First-principles data

In-Ga-O in the amorphous phase (In:Ga at. ratio 3:1), Ga atom (bonded to 4 O; 3.00 Å from the defect) at an O vacancy (charge 0; the missing O was bonded to 2 In and 1 Ga; nearest metals Ga at 1.6 Å, In at 2.2 Å, In at 2.6 Å, Ga at 3.0 Å and In at 3.6 Å) by r2SCAN (remark: such values missed their lab check; a learned potential made the glass; the sign means little, as η is near 1) -> ⁷¹Ga quadrupole coupling constant (C_Q) 11.0 MHz, ηQ 0.90
gaseous MoClBr3, name: tribromochloromolybdenum by ωB97M-V without VV10//ωB97X-D3(BJ) -> dipole moment 0.10 D
amorphous In-Ga-Zn-O (In:Ga:Zn = 2:1:3), Zn atom (neighbours O at 1.98, 2.01, 2.03 and 2.03 Å; nearest metal Zn at 2.90 Å; 1.84 Å from the defect) at an O vacancy (charge +2; the missing O was bonded to 1 In, 1 Ga and 2 Zn; nearest metals Zn at 1.8 Å, In at 2.1 Å, Zn at 2.5 Å, Ga at 2.7 Å and Zn at 3.1 Å) by HSE06 ΔSCF on r²SCAN geometries (remark: not checked against measurements; a learned potential made the glass; includes a lasting rearrangement of the glass; without the cell's charged background, about 0.2 eV higher per unit of positive charge) -> Zn 2p binding energy relative to the average for zinc in the defect-free film 0.92 eV
vacant Si site near the SiO2/4H-SiC interface, SiO2 on both polar faces, 1.3 Å into the 4H-SiC from interface 2, the C face, (000-1), of 4H-SiC against SiO2, at a site bonded to 4 C, Fermi level at the VBM of 4H-SiC, against Si by HISS (remark: one site in one model; the defect moves or rebonds away from this site; not checked against measurements) -> formation energy (q = +2) -0.08 eV, formation energy (q = +1) 1.26 eV, formation energy (q = 0) 4.35 eV, formation energy (q = -1) 7.14 eV, formation energy (q = -2) 11.11 eV
MgO (Fm-3m), Sr on Mg's site, neutral by HSE06 -> Sr-O bond length (6 nearest O atoms) 2.27 Å, Sr–O stretching force constant for the 6 nearest O neighbors 7.4 eV/Å²
NiAl (Pm-3m, #221), aluminum vacancy (VAl) by r2SCAN -> relaxation volume in a 216-site supercell -5.5 Å^3, separation between the vacancy center and the closest nickel atom 2.45 Å
CCCCC on Ir(211) by r²SCAN+rVV10//rev-vdW-DF2 (remark: the same calculation in rev-vdW-DF2 missed its lab check) -> ΔE_form (ref. CH4(g) and H2(g)) 8.30 eV
TiI4 adsorbed on bare NiSi(010), in the setting Pnma, whose b is the shortest axis, coverage 0.89 per nm², intact by r²SCAN+rVV10 (remark: not checked against measurements; partly dissociated, with a bond stretched by over 18%; the thin slab distorts; the surface is metastable, as it has a lower form; at best metastable, as a reacted form is lower in r2SCAN+rVV10) -> adsorption energy, negative when adsorption is favourable -2.93 eV
fluorite CaF2, vacancy-vacancy pair (VF–VCa), lowest formation energy configuration for each q by DD-r²SCAN (remark: the supercell may bias an open shell's anisotropy; not checked against measurements) -> rate of change of the formation energy with equibiaxial tensile strain in (001), charge -2, Fermi level at the top of the valence band -152 meV/%, lowest slope of formation energy vs. tensile strain among defect orientations, uniaxial stress along [110], charge -2, Fermi level at the valence band maximum -45 meV/%, formation energy change per unit tensile strain under [110] uniaxial stress, highest value over orientations, q = -2, EF at the valence band maximum -40 meV/%
amorphous In-Ga-Zn oxide (In:Ga:Zn = 1:1:4), O atom (bonded to 2 Ga and 1 Zn at 1.79 to 2.10 Å), defect-free, quenched sample 2 by HSE06 on r²SCAN geometries (remark: such values missed their lab check; a learned potential made the glass) -> oxygen-17 quadrupolar coupling C_Q 4.79 MHz
alpha-quartz SiO2, copper-nitrogen pair (Cu_i–N_O), charge +2, spin 1, about C1 symmetry, nucleus: O with 2 Si at 1.64 to 1.66 Å, 2.52 Å from the atom with the most spin by r²SCAN on HSE06 geometries -> ¹⁷O nuclear quadrupole coupling e²Qq/h -4.25 MHz, net unpaired spin inside the atomic Voronoi polyhedron 0.066 electrons
bare Cu(111) surface, S atom (bonded to 3 Cu of the surface) of reacted COS (split into CO (on Cu) and S (on Cu)), coverage = 1.14/nm2 by r²SCAN+rVV10 (remark: other products may be lower) -> length of the shortest bond from sulfur to surface copper 2.20 Å, largest S(adsorbate)–Cu(surface) bond distance 2.22 Å, vertical distance above the highest heavy atom of the adsorbate-free surface 1.7 Å
Ti (P63/mmc), in shear on (0001) along [1-100], other stresses relaxed by r2SCAN (remark: in r2SCAN the structure is unstable, or nearly so, even before it's strained) -> strain normal to the shear plane at 1.4% shear strain 0.0 %, strain normal to the shear plane at 3.5% shear strain 0.0 %, strain normal to the shear plane at 7% shear strain 0.1 %, strain normal to the shear plane at 10.5% shear strain 0.2 %, strain normal to the shear plane at 14% shear strain 0.3 %, strain normal to the shear plane at 17.5% shear strain 0.3 %
RuCp2 adsorbed on bare AlN(10-10), molecularly adsorbed at 1.08 per nm² by HSE06-D3//r²SCAN+rVV10 (remark: not checked against measurements; partly dissociated, with a bond stretched by over 18%) -> adsorption energy, negative when adsorption is favourable -1.72 eV
a shorted capacitor of wurtzite Al0.67Sc0.33N (0001) between Re(0001) electrodes, 8 cation planes thick, ordered alloy with zigzag chains of the rarer cation, hcp Re strained to fit the film, abrupt single-domain model, planes counted from the interface that the polarization points away from by r²SCAN+rVV10 (remark: not checked against measurements) -> local cation–anion polar displacement normal to the interface at cation plane 7 0.50 Å, local cation–anion polar displacement normal to the interface at cation plane 8 0.55 Å
clean amorphous HfO2, HfCl4 adsorbed on a full inhibitor layer of (dimethylamino)trimethylsilane (bound by SiMe3(NMe2) → SiC3H9* + C2H6N*; 0.8 per nm²), supercell area 1.19 nm², p_gas = 10 Pa by transition-state theory on ωB97M-V//r²SCAN+rVV10 (remark: not checked against measurements; one patch of a glass that a learned potential made; with estimated vibrations) -> log10 of the equilibrium site occupancy (fraction of sites) by the intact molecule at 250 °C, neglecting reactions 0.0
amorphous SiC:H dielectric whose H atomic fraction is 42% (represented by Si40C44H60), reaction Si-Si + HF → Si-F + H-Si of one molecule with one Si-Si bond, local geometry of one site picked for a low-lying saddle point: 2.4 Å bond from the attacked Si (bound to 3 C, 1 Si) to the leaving Si (bound to 3 C, 1 Si, angles to the bond 96°, 101° and 118°) by PBE0-D3(BJ) on r²SCAN+rVV10 geometries (remark: not checked against measurements; the glass is a bond-switching model) -> relative energy ΔE of the reactant complex (free gas + empty glass = 0) -0.34 eV
beta-Si3N4, carbon-carbon pair (CSi–CN), charge +2, spin 1/2, on the N site with 3 Si at a mean 1.73 Å, about Cs symmetry, nucleus: N with 1 C at 1.44 Å and 2 Si at 1.74 Å, 1.44 Å from the atom with the most spin by HSE06 -> isotropic hyperfine parameter A_iso of ¹⁴N -6.23 MHz, ¹⁴N anisotropic hyperfine constant b (A∥ = a + 2b) 2.18 MHz, ¹⁴N quadrupole coupling constant e²qQ/h -3.96 MHz, quadrupolar asymmetry parameter ηQ 0.71, net unpaired spin inside the atomic Voronoi polyhedron 0.036 electrons, integrated s spin density inside the atomic PAW sphere -0.002 electrons
amorphous In-Ga-Zn-O (In:Ga:Zn = 2:3:1), Zn atom (neighbours O at 1.93, 2.02, 2.04, 2.05 and 2.28 Å; nearest metal Ga at 2.67 Å; 5.21 Å from the defect) at an O vacancy holding one H (charge 0; as H on metal; the missing O was bonded to 1 In, 1 Ga and 1 Zn; nearest metals In at 1.9 Å, Zn at 2.1 Å, Ga at 2.3 Å, In at 3.3 Å and In at 3.4 Å) by HSE06 on r²SCAN geometries (remark: a learned potential made the glass; it may ionize in a larger cell; this form is never the stable one in HSE06) -> local s spin magnetization inside the PAW sphere 0.003 electrons, p-orbital spin population in the atom's PAW sphere 0.003 electrons, nd↑ − nd↓ in the atom's PAW sphere 0.001 electrons
amorphous Al2O3 with 7.2 OH/nm², tricarbonyl(trimethylenemethane)ruthenium adsorbed on a full inhibitor layer of bis(dimethylamino)dimethylsilane (bound by SiMe2(NMe2)2 + H* → SiC4H12N* + C2H7N; 1.8 per nm²), less one molecule per cell,, in-plane cell area 1.11 nm² by r²SCAN+rVV10 (remark: not checked against measurements; one patch of a glass that a learned potential made; the slab has a lower form) -> molecular adsorption energy, E(surface + molecule) − E(surface) − E(molecule) -0.81 eV
Ru (P63/mmc, #194), Ru-site Ta at the energy barrier top for 1/3[-12-10] shear on (10-10) by PBEsol on r²SCAN geometries (remark: not checked against measurements; the reference site may not be converged) -> segregation energy at the site closest to the fault plane (negative = bound) -0.566 eV
formation of [Co(NH3)5(H2O)]³⁺ from [Co(NH3)4(H2O)2]³⁺ and NH3 in water with loss of H2O by r²SCAN-D4/SMD//B3LYP-D4 with 12 explicit outer waters (remark: the same calculation in ωB97M-V/SMD missed its lab check; the method's mean absolute error on like measurements is 1.9 log units) -> base-10 logarithm of the binding constant K at 25 °C 4.0
zincblende ZnSe (F-43m, #216), nickel substituting for zinc (NiZn), total magnetization (μB): 2 for q = 0, 1 for q = -1 by DD-r²SCAN -> (0/-) thermodynamic transition level above the valence band edge 2.17 eV, (0/-) thermodynamic transition level below the conduction band edge 0.64 eV [experiment: ZnSe (F-43m): defect level above the valence band = 1.85 eV (for Ni, acceptor (-/0), substitutional on cation site)]
hydroxylated monoclinic ZrO2 (-111) surface with a bridging OH density of 4.5 nm⁻², reaction [C2H5O]* + MoO2Cl2 → Cl* + [C2H5O]MoO2Cl at a full inhibitor layer of ethanol (bound by EtOH + OH* → C2H5O* + H2O; 4.5 per nm²), in-plane cell area 1.33 nm² by HSE06-D3(BJ)//r²SCAN+rVV10 (remark: not checked against measurements; other bonds change too) -> energy of the separated products relative to the separated reactants -0.05 eV
gaseous CF2BrI, name: bromodifluoroiodomethane by ωB97M-V//ωB97X-D3(BJ) -> excess-electron orbital RMS radius (optimised anion) 2.2 Å
rutile SnO2 (P42/mnm), Mg on Sn's site, in its lowest form at each charge by HSEsol (remark: not checked against measurements) -> relaxation volume in charge state 0 2.0 Å^3
Mg/Hf co-substituted wurtzite GaN with cation-site fractions of 25% Mg and 25% Hf, unstressed single-domain crystal, disorder represented by a single Ga24Mg12Hf12N48 quasirandom cell by LDA (remark: not checked against measurements) -> elastic constant C11 260 GPa, elastic constant C12 133 GPa, elastic constant C13 120 GPa, elastic constant C33 169 GPa, elastic constant C44 74 GPa
gas-phase reaction HfCl3I → HfCl3 + I by CCSD(T)//PBE0-D3(BJ) (remark: not checked against measurements) -> bond dissociation enthalpy at 298 K 355.6 kJ mol⁻¹
amorphous In-Ga-Zn-O (In:Ga:Zn = 3:1:2), In atom (bonded to 5 O; to 6 O without the defect; 2.29 Å from the defect) at an O vacancy (charge +2; the missing O was bonded to 4 In; nearest metals In at 2.0 Å, In at 2.3 Å, In at 2.4 Å, In at 2.4 Å and Ga at 3.3 Å) by LAK on r²SCAN geometries (remark: such values missed their lab check, which had only other elements; a learned potential made the glass; includes a lasting rearrangement of the glass) -> ¹¹⁵In quadrupolar coupling constant C_Q 186 MHz
Si(100)-(2×1), with one H on each dimer atom, full inhibitor layer of ethanol (bound by EtOH → C2H5O* + H*, opening a bond of the surface), 1.18 nm² cell, 3.4 molecules per nm² by HSE06-D3(BJ)//r²SCAN+rVV10 (remark: r2SCAN+rVV10 missed its lab check on layers' densities and losses; this layer may not form) -> total reaction energy of the layer divided by its number of molecules -0.73 eV, ΔE_rxn for re-adsorbing the most weakly bound molecule -0.55 eV
aqueous conversion of [Ru(SO4)(H2O)5]⁺ (octahedral, doublet, ligand bound by 1 sulfuryl O) to [Ru(HSO4)(OH)(H2O)4]⁺ (octahedral, doublet, ligand bound by 1 sulfuryl O, protonated at sulfuryl O), balanced by liquid water; ligand, in any protonation state: sulfate by r²SCAN-D4/SMD//B3LYP-D4 with no outer waters (remark: not checked against measurements) -> standard ΔG at 25 °C 7.7 kJ mol⁻¹
cleavage of adsorbed SiCl3F into adsorbed SiCl3 and one F adatom on the Si-terminated (021) face of TiSi2 in the C49 structure (lattice constants ordered a < c < b) by rev-vdW-DF2 (remark: not checked against measurements) -> energy change of the surface reaction, each species adsorbed on its own -0.58 eV